formula & symmetry & theory & energy offset between the first and second valence bands [eV] \\
\hline
C₁₄H₁₂N₂O₅ & P1̄ & r²SCAN+rVV10 & 0.10 \\
Ca₂H₃B₅O₁₁ & C2 & r²SCAN & 0.15 \\